Simulation summary

According to r2SCAN with HSE06's opening, SiO$_{2}$(amorphous)/HfO$_{2}$(largely crystalline) with a layer of TaO_x (remark: a learned potential made the glass) has a calculated slab gap of 4.666 eV.

According to r²SCAN, the 3C-SiC(110)–Sn interface has an interface energy of 1.99 J/m².

At the r2SCAN+rVV10 with dielectric-dependent hybrid r2SCAN band edges level, P-4m2 InGaAs2(112) [zincblende (110)] on P-4m2 InGaP2(112) [zincblende (110)], fit 2 (remark: not checked against measurements) shows a valence offset (film less substrate) of 0.50 eV and a conduction offset (film less substrate) of -0.81 eV.

According to r2SCAN+rVV10, hexagonal Nd(0001) on pyrite-type PdSb$_{2}$(110) has a work of separation of 3.03 J/m², a shortest distance across of 2.96 Å and a contact potential of -1.33 eV.

At the r2SCAN+rVV10 with HSE06 band edges level, Pm-3m PbTiO3(110) on P31c Si3N4(10-10) shows a valence offset (film less substrate) of -0.68 eV and a conduction offset (film less substrate) of -4.11 eV.

According to r²SCAN, the 6H-SiC(0001)–LaS interface has an interface energy of 2.14 J/m².

According to dielectric-dependent PBE0, a film of amorphous Ga$_{0.5}$Hf$_{0.5}$O$_{1.5}$N$_{0.17}$ on GaN (remark: a learned potential made the glass) has a calculated insulator gap of 5.041 eV.

According to r2SCAN+rVV10, WC-type MoP(10-10) on tetragonal Ba$_{2}$HfS$_{4}$(001) (remark: this method failed a lab check: work of separation) has a work of separation of 0.79 J/m².

At the r2SCAN with HSE06 band edges level, largely disordered VZr on amorphous ZrO2 with 4.5 O/nm² between them (remark: a learned potential made the glass; doubtful) shows a hole barrier of 4.358 eV.

According to r2SCAN+rVV10, orthorhombic ScAlN$_{2}$(010) [wurtzite (10-10)] on cubic RbGeI$_{3}$(110) has a work of separation of 1.28 J/m², a shortest distance across of 1.85 Å and an interface dipole of -3.37 eV.

At the r²SCAN level, TiSi2 on O-terminated diamond(111) shows an interface energy of -3.93 J/m².

According to r2SCAN+rVV10, tetragonal InGaSb$_{2}$(100) [zincblende (110)] on spinel MgSc$_{2}$S$_{4}$(110) has a work of separation of 0.67 J/m², a shortest distance across of 2.32 Å and an interface dipole of 0.73 eV.